{"formula": "monoclinic CePbRb₂Se₄", "sg": "No. 10", "xc": "r²SCAN+rVV10", "occupation n_4f per Ce atom": 1.0, "mean energy of the filled cerium 4f states measured from the valence band edge [eV]": -0.97, "occupation n_4p per Se atom": 4.7, "mean energy of the filled selenium 4p states measured from the valence band edge [eV]": -1.67}
{"formula": "tetragonal Au₄Ba₂Sn₃Zn", "sg": "No. 115", "xc": "DFT-r2SCAN", "occupation n_5s per Sn atom": 1.7, "occupied Sn 5s band center relative to the Fermi level [eV]": -7.39, "occupation n_5p per Sn atom": 3.3, "occupied Sn 5p band center relative to the Fermi level [eV]": -2.76}
{"formula": "orthorhombic As₂BaInK₂", "sg": "No. 26", "xc": "r²SCAN+rVV10", "occupation n_5p per In atom": 2.0, "occupation n_4s per As atom": 1.7, "occupied As 4s band center relative to the Fermi level [eV]": -10.30, "occupation n_4p per As atom": 4.4, "occupied As 4p band center relative to the Fermi level [eV]": -2.07}
{"formula": "monoclinic KO₅TiU", "sg": "No. 15", "xc": "r²SCAN+U", "occupation n_3p per K atom": 6.0, "mean energy of the filled potassium 3p states measured from the valence band edge [eV]": -12.07, "occupation n_6d per U atom": 1.5, "mean energy of the filled uranium 6d states measured from the valence band edge [eV]": -3.87, "occupation n_5f per U atom": 2.5, "mean energy of the filled uranium 5f states measured from the valence band edge [eV]": -1.58}
{"formula": "monoclinic Ag₂As₂Pd₃", "sg": "No. 12", "xc": "DFT-r2SCAN", "occupation n_4d per Pd atom": 9.3, "occupied Pd 4d band center relative to the Fermi level [eV]": -3.25, "occupation n_4d per Ag atom": 9.8, "occupied Ag 4d band center relative to the Fermi level [eV]": -4.45, "occupation n_4s per As atom": 1.7, "occupied As 4s band center relative to the Fermi level [eV]": -11.32}
{"formula": "AcZnAl3", "sg": "I4mm", "xc": "DFT-r2SCAN", "occupation n_3p per Al atom": 2.3, "occupied Al 3p band center relative to the Fermi level [eV]": -3.34}
{"formula": "orthorhombic AgF₂", "sg": "No. 64", "xc": "r²SCAN+rVV10", "occupation n_4d per Ag atom": 9.3, "mean energy of the filled silver 4d states measured from the valence band edge [eV]": -2.50, "occupation n_2p per F atom": 5.6, "mean energy of the filled fluorine 2p states measured from the valence band edge [eV]": -3.56}
{"formula": "cubic Fe₄PtTi", "sg": "No. 216", "xc": "DFT-r2SCAN", "occupation n_3d per Ti atom": 2.9, "occupied Ti 3d band center relative to the Fermi level [eV]": -1.99, "occupation n_3d per Fe atom": 6.8, "occupied Fe 3d band center relative to the Fermi level [eV]": -2.58, "occupation n_5d per Pt atom": 9.0, "occupied Pt 5d band center relative to the Fermi level [eV]": -3.72}